DFT results

Q: What does r2SCAN+rVV10 give for P2Se7 (P-1)?
A: The electron occupation of the 3p subshell per phosphorus atom is 3.0, the electron occupation of the 4p subshell per selenium atom is 4.2 and the occupied Se 4p band center relative to the valence band maximum is -2.70 eV.

Task: estimate the r²SCAN result for K2RhCl2F4 (I4/mmm).
Answer: principal EFG component V_zz at the K site 1.52 ×10²¹ V/m², potassium electric field gradient (EFG) asymmetry parameter 0.00, absolute value of the nuclear quadrupole coupling constant of potassium 2.22 MHz, highest K NQR frequency 1.11 MHz, principal EFG component V_zz at the Rh site -25.6 ×10²¹ V/m² and rhodium electric field gradient (EFG) asymmetry parameter 0.00

Q: What does r²SCAN give for ScNi4Sn6 (I-42m)?
A: The absolute value of the nuclear quadrupole coupling constant of nickel is 9.26 MHz and the highest Ni NQR frequency is 4.66 MHz.

Task: estimate the r2SCAN+rVV10 result for C7H9AuCl2N (C2/m).
Answer: conduction-band density-of-states effective mass 8.0 m0, conduction-band effective DOS at 300 K 5.7e+20 cm^-3, energy distance from the lowest conduction band to the next 1.83 eV, hole effective mass 1.7 m0, m_h* (DOS) 3.1 m0 and valence band effective density of states N_v at 300 K 1.4e+20 cm^-3

Q: What does r2SCAN+rVV10 give for Rb6GeBr8 (R-3)?
A: The electron mass m* in the basal (ab) plane is 3.2 m0 and the electron mass parallel to the c-axis is 2.7 m0.

Task: estimate the r2SCAN+rVV10 result for KNa2ScBr6 (R3).
Answer: electron mass m* in the basal (ab) plane 28 m0 and electron mass parallel to the c-axis 17 m0

Task: estimate the r2SCAN+rVV10 result for Ba3Au2Zn2Sb4 (P-3m1).
Answer: average Bader volume of Ba 27.8 Å3, average Bader volume of Au 29.6 Å3, average Bader volume of Zn 19.7 Å3 and average Bader volume of Sb 36.9 Å3

Q: What does r2SCAN+rVV10 give for Ba3Pd4Bi4 (Pmmm)?
A: The spectral reflectance R(λ) at 450 nm is 41 %, the spectral reflectance R(λ) at 550 nm is 42 %, the spectral reflectance R(λ) at 633 nm is 41 % and the spectral reflectance R(λ) at 650 nm is 40 %.

Q: What does r²SCAN give for Sr5Zn3 (P4/mmm)?
A: The mean atoms-in-molecules (AIM) charge on Sr is 1.04 e and the mean atoms-in-molecules (AIM) charge on Zn is -1.73 e.

Q: What does r²SCAN give for Ti5MoC6 (C2/m)?
A: The average imaginary part of the interband relative permittivity (800–2500 nm) is 18.

Task: estimate the r²SCAN result for Sr2BiAlS5 (Cmc21).
Answer: absolute value of the nuclear quadrupole coupling constant of aluminum 4.93 MHz and highest Al NQR frequency 1.43 MHz

Q: What does r2SCAN+rVV10 give for Cs2SeBr2F4 (I4/mmm)?
A: The electron mass parallel to the c-axis is 0.11 m0.

Q: What does r2SCAN+rVV10 give for K3VTe4 (I-43m)?
A: The mean atomic volume is 36.6 A^3/atom.

Task: estimate the r²SCAN result for Sc4RhIn3 (P4/mmm).
Answer: Sc 3d PDOS at E_F (states/eV/Sc atom) 0.72, Rh 4d PDOS at E_F (states/eV/Rh atom) 0.51, In 5s PDOS at E_F (states/eV/In atom) 0.020 and In 5p PDOS at E_F (states/eV/In atom) 0.22

Task: estimate the r²SCAN result for Sr6ZnRu2O12 (C2/m).
Answer: ratio of bulk to shear moduli (K/G) 1.93, longitudinal wave velocity 6.10 km s⁻¹, transverse elastic wave velocity v_t 3.38 km s⁻¹, average speed of sound 3.77 km s⁻¹, T_Debye 467 K and κ_min 1.2 W/m-K

Task: estimate the r2SCAN+rVV10 result for C4H12GaNO (P21/c).
Answer: mean atoms-in-molecules (AIM) charge on N -0.66 e, mean atoms-in-molecules (AIM) charge on H 0.03 e, mean atoms-in-molecules (AIM) charge on Ga 1.50 e, mean atoms-in-molecules (AIM) charge on C -0.08 e and mean atoms-in-molecules (AIM) charge on O -0.83 e

Task: estimate the r²SCAN result for Ca2PdSn3 (Cm).
Answer: imaginary part of the dielectric constant due to interband transitions at 0.5 eV 38, imaginary part of the dielectric constant due to interband transitions at 0.75 eV 40, imaginary part of the dielectric constant due to interband transitions at 1 eV 33, imaginary part of the dielectric constant due to interband transitions at 1.25 eV 27, imaginary part of the dielectric constant due to interband transitions at 1.5 eV 22 and imaginary part of the dielectric constant due to interband transitions at 2 eV 23

Q: What does r2SCAN+rVV10 shifted to the HSE06 gap give for CsLiPbBr4 (P21/m)?
A: The refractive index n along [010] at λ = 589 nm is 1.96, the refractive index nearly perpendicular to (100) at a wavelength of 589 nm is 2.01 and the refractive index (589 nm, 3° from c) is 2.06.

Task: estimate the HSE06 result for RbPb2LaBr8 (P2/m).
Answer: calculated energy gap 3.82 eV

Task: estimate the r²SCAN result for Zr6As2O (C2/m).
Answer: average imaginary part of the interband relative permittivity (800–2500 nm) 34

Q: What does r2SCAN + SOC give for TlInThCl6 (P-31c)?
A: The SOC-induced valence-band spin splitting is 0.00 meV, the VB spin-splitting coefficient α is 0.00 eV Å, the energy separation of the spin-split conduction bands is 0.00 meV and the spin-splitting strength α in the conduction band is 0.00 eV Å.

Q: What does HSE06 give for EuBr2·6H2O (P321)?
A: The calculated direct band gap is 2.44 eV.

Task: estimate the r²SCAN result for Au5As (P4/mmm).
Answer: mean atoms-in-molecules (AIM) charge on Au -0.02 e and mean atoms-in-molecules (AIM) charge on As 0.12 e

Task: estimate the r²SCAN result for La2PdSi3 (Imm2).
Answer: formation energy per atom -0.94 eV atom⁻¹